First-principles data

compound; space group; system; theory; remark; result
NaErS₂; R3̄m, rhombohedral; electron transport; r²SCAN + SOC; -; "Seebeck coefficient α for a doping density of 1e+18/cm³ at 900 K -681 μV/K; Seebeck coefficient α for a doping density of 1e+19/cm³ at 900 K -483 μV/K; Seebeck coefficient α for a doping density of 1e+20/cm³ at 900 K -288 μV/K; Seebeck coefficient α for a doping density of 1e+21/cm³ at 900 K -119 μV/K"
Cu3NbTe3S; R3m; electrons; r²SCAN + SOC; The undoped crystal's own electrons and holes change the coefficient by 10 μV/K or more up to 10¹⁸ per cm³ at 900 K, and the second set's often at heavier doping and lower temperature too. Those values hang on the gap, and on giving electrons and holes the same relaxation time. r2SCAN usually makes a gap too narrow. HSE06 gives these bands a gap of 1.39 eV; "Seebeck coefficient α for a doping density of 1e+18/cm³ at 900 K -434 μV/K; Seebeck coefficient α for a doping density of 1e+19/cm³ at 900 K -533 μV/K; Seebeck coefficient α for a doping density of 1e+20/cm³ at 900 K -340 μV/K; Seebeck coefficient α for a doping density of 1e+21/cm³ at 900 K -151 μV/K"
Na₂Mg(CO₃)₂; R3̄, rhombohedral; hole carriers; r²SCAN + SOC; The holes are so heavy that they may hop rather than move in bands, which the calculation assumes; "Seebeck coefficient α for a doping density of 1e+18/cm³ at 900 K 883 μV/K; Seebeck coefficient α for a doping density of 1e+19/cm³ at 900 K 685 μV/K; Seebeck coefficient α for a doping density of 1e+20/cm³ at 900 K 486 μV/K; Seebeck coefficient α for a doping density of 1e+21/cm³ at 900 K 287 μV/K"
zinc-blende MgSe; F-43m; holes; HSE06 + SOC; -; "Seebeck coefficient α for a doping density of 1e+18/cm³ at 900 K 770 μV/K; Seebeck coefficient α for a doping density of 1e+19/cm³ at 900 K 572 μV/K; Seebeck coefficient α for a doping density of 1e+20/cm³ at 900 K 376 μV/K; Seebeck coefficient α for a doping density of 1e+21/cm³ at 900 K 197 μV/K"
MgAs₂; I4₁22, tetragonal; electron transport; HSE06 + SOC; -; "Seebeck coefficient α for a doping density of 1e+18/cm³ at 900 K -467 μV/K; Seebeck coefficient α for a doping density of 1e+19/cm³ at 900 K -283 μV/K; Seebeck coefficient α for a doping density of 1e+20/cm³ at 900 K -172 μV/K"
NaAl(CO₃)(OH)₂ (sodium aluminum hydroxycarbonate); Imma, orthorhombic; electron transport; r²SCAN + SOC; -; "Seebeck coefficient α for a doping density of 1e+18/cm³ at 900 K -602 μV/K; Seebeck coefficient α for a doping density of 1e+19/cm³ at 900 K -406 μV/K; Seebeck coefficient α for a doping density of 1e+20/cm³ at 900 K -225 μV/K; Seebeck coefficient α for a doping density of 1e+21/cm³ at 900 K -97 μV/K"
Cu₆SnWS₈; F4̄3m, cubic; electron transport; r²SCAN + SOC; The undoped crystal's own electrons and holes change the coefficient by 10 μV/K or more up to 10¹⁸ per cm³ at 900 K, and the second set's often at heavier doping and lower temperature too. Those values hang on the gap, and on giving electrons and holes the same relaxation time. r2SCAN usually makes a gap too narrow. HSE06 gives these bands a gap of 1.60 eV; "Seebeck coefficient α for a doping density of 1e+18/cm³ at 900 K -300 μV/K; Seebeck coefficient α for a doping density of 1e+19/cm³ at 900 K -314 μV/K; Seebeck coefficient α for a doping density of 1e+20/cm³ at 900 K -168 μV/K; Seebeck coefficient α for a doping density of 1e+21/cm³ at 900 K -88 μV/K"
BiTeCl; P63mc; electrons; r²SCAN + SOC; The undoped crystal's own electrons and holes change the coefficient by 10 μV/K or more up to 10¹⁸ per cm³ at 900 K, and the second set's often at heavier doping and lower temperature too. Those values hang on the gap, and on giving electrons and holes the same relaxation time. r2SCAN usually makes a gap too narrow. HSE06 gives these bands a gap of 0.78 eV; "Seebeck coefficient α for a doping density of 1e+18/cm³ at 900 K -343 μV/K; Seebeck coefficient α for a doping density of 1e+19/cm³ at 900 K -301 μV/K; Seebeck coefficient α for a doping density of 1e+20/cm³ at 900 K -141 μV/K"
TiSnS₃; Pnma, orthorhombic; electron transport; HSE06 + SOC; -; "Seebeck coefficient α for a doping density of 1e+18/cm³ at 900 K -75 μV/K; Seebeck coefficient α for a doping density of 1e+19/cm³ at 900 K -500 μV/K; Seebeck coefficient α for a doping density of 1e+20/cm³ at 900 K -348 μV/K; Seebeck coefficient α for a doping density of 1e+21/cm³ at 900 K -164 μV/K"
SrB4O6F2; P-1; electrons; HSE06 + SOC; -; "Seebeck coefficient α for a doping density of 1e+18/cm³ at 900 K -582 μV/K; Seebeck coefficient α for a doping density of 1e+19/cm³ at 900 K -384 μV/K; Seebeck coefficient α for a doping density of 1e+20/cm³ at 900 K -196 μV/K"
Y2ZnSe4; Fd-3m; electrons; r²SCAN + SOC; The undoped crystal's own electrons and holes change the coefficient by 10 μV/K or more up to 10¹⁸ per cm³ at 600 K and up to 10¹⁹ at 900 K, and the second set's often at heavier doping and lower temperature too. Those values hang on the gap, and on giving electrons and holes the same relaxation time. r2SCAN usually makes a gap too narrow. HSE06 gives these bands a gap of 0.91 eV; "Seebeck coefficient α for a doping density of 1e+18/cm³ at 900 K -223 μV/K; Seebeck coefficient α for a doping density of 1e+19/cm³ at 900 K -244 μV/K; Seebeck coefficient α for a doping density of 1e+20/cm³ at 900 K -102 μV/K"
AgV₃O₈; P2₁/m, monoclinic; electron transport; HSE06 + SOC; -; "Seebeck coefficient α for a doping density of 1e+18/cm³ at 900 K -763 μV/K; Seebeck coefficient α for a doping density of 1e+19/cm³ at 900 K -565 μV/K; Seebeck coefficient α for a doping density of 1e+20/cm³ at 900 K -366 μV/K; Seebeck coefficient α for a doping density of 1e+21/cm³ at 900 K -163 μV/K"
C₈H₅N₄NaO₄; P1̄, triclinic; electron transport; r²SCAN + SOC; The electrons are so heavy that they may hop rather than move in bands, which the calculation assumes; "Seebeck coefficient α for a doping density of 1e+18/cm³ at 900 K -742 μV/K; Seebeck coefficient α for a doping density of 1e+19/cm³ at 900 K -544 μV/K; Seebeck coefficient α for a doping density of 1e+20/cm³ at 900 K -345 μV/K; Seebeck coefficient α for a doping density of 1e+21/cm³ at 900 K -138 μV/K"
CaS₂O₃·6H₂O; P1̄, triclinic; electron transport; r²SCAN + SOC; -; "Seebeck coefficient α for a doping density of 1e+18/cm³ at 900 K -674 μV/K; Seebeck coefficient α for a doping density of 1e+19/cm³ at 900 K -476 μV/K; Seebeck coefficient α for a doping density of 1e+20/cm³ at 900 K -282 μV/K; Seebeck coefficient α for a doping density of 1e+21/cm³ at 900 K -107 μV/K"
CuGa(SO₄)₂; C2/m, monoclinic; hole carriers; HSE06 + SOC; The holes are so heavy that they may hop rather than move in bands, which the calculation assumes; "Seebeck coefficient α for a doping density of 1e+18/cm³ at 900 K 822 μV/K; Seebeck coefficient α for a doping density of 1e+19/cm³ at 900 K 624 μV/K; Seebeck coefficient α for a doping density of 1e+20/cm³ at 900 K 425 μV/K; Seebeck coefficient α for a doping density of 1e+21/cm³ at 900 K 221 μV/K"
ZnAlPSe; R3m, rhombohedral; electron transport; r²SCAN + SOC; -; "Seebeck coefficient α for a doping density of 1e+18/cm³ at 900 K -632 μV/K; Seebeck coefficient α for a doping density of 1e+19/cm³ at 900 K -435 μV/K; Seebeck coefficient α for a doping density of 1e+20/cm³ at 900 K -245 μV/K; Seebeck coefficient α for a doping density of 1e+21/cm³ at 900 K -106 μV/K"